When the (10-11) surface of SrLa4Ti4O15 [P3c1] is calculated with DFT (r2SCAN), the surface energy per unit area is 1.25 J/m².

When the (21-30) surface plane of calciotantite (CaTa₄O₁₁) is calculated with DFT (r2SCAN), the surface energy per unit area is 1.26 J/m².